According to DFT (LDA), tetragonal Pb2Cd2Se3S [I4/mmm] (remark: doubtful: the cell and its end members may not have kept one structure) has an excess enthalpy over a mechanical mixture of P4/mmm PbCdS2 and P4/mmm PbCdSe2 of -1.064 meV/atom.